formula & symmetry & case & method & remark & electron effective mass [mₑ] & observed \\
\hline
β-V$_2$O$_5$ & - & two-dimensional structure, 1 layer & PBE+D3(BJ) & - & 0.71 & - \\
GaTe & R3m & two-dimensional structure, 1 layer & PBE+D3(BJ) & - & 0.28 & - \\
Cs$_2$Pd$_2$PtSe$_4$ & Fmmm & - & rev-vdW-DF2 & - & 1.08 & - \\
LiZnPTe$_3$Se & P1 & - & PBEsol & doubtful: the cells may differ in a second way, such as a distortion that only some of them made, so their differences needn't come from the stated change & 0.85 & - \\
rhombohedral sodium bismuth fluoride & R$\bar{3}$m & - & PBEsol+D3(BJ) & doubtful & 1.27 & - \\
NaBaPbReO$_6$ & F-43m & - & PBEsol & - & 0.83 & - \\
B1 RbCl & - & - & LAK & - & 0.43 & electron mass 1.038 m_e (polaron mass, cyclotron resonance) \\
Cs$_2$SiCl$_5$F & I4mm & - & PBEsol & - & 0.66 & - \\
HfTiS$_4$ & P2/m & two-dimensional structure, 2 layers & LDA & doubtful: the gap is so narrow that the bands may be inverted & 0.39 & - \\
LuBiV$_2$O$_8$ & I-4 & - & mBJ & - & 3.08 & - \\
Sn$_2$SiGeO$_8$ & Immm & - & LDA & - & 0.20 & - \\
Zr2SnGeSi2N8 & Pm & - & MS2 & - & 0.55 & - \\